DFT results

r2SCAN with semicore states run on amorphous InGaZnO₄ (a-InGaZnO₄), O atom (bonded to 2 In and 1 Ga at 1.82 to 2.20 Å), defect-free, quenched sample 2 (remark: such values missed their lab check; a learned potential made the glass) finished: quadrupole coupling C_Q of ¹⁷O = 4.58 MHz